{"formula": "PtGe2", "sg": "No. 58", "xc": "PET-MAD-S 1.6 (machine-learned potential)", "formation energy [eV/atom]": -0.33}